First-principles data

PBEsol gives Rh3Pt (Pm-3m) a volume of 13.9 Å³/atom. revPBE+D3(BJ) gives zinc-blende ZnO (under an applied pressure of 12 GPa) a theoretical smallest direct gap of 0.892 eV. In the lab, ZnO (zinc blende, F-43m) at ambient pressure shows a band gap of 3.27 eV.